Computed values

When O_i near the m-HfO₂(001)/a-SiO₂ interface (d = 5.2 Å into a-SiO₂ (interface 2), coordination 1 O + 2 Si for charge +1 and 2 Si for charge -2) is calculated with TASK (remark: one site in one model; the defect moves or rebonds away from this site; not converged with the cell's size; the same calculation in HSE06 missed its lab check), the trap energy above the monoclinic HfO₂ valence band, 0/-2 transition is 1.64 eV.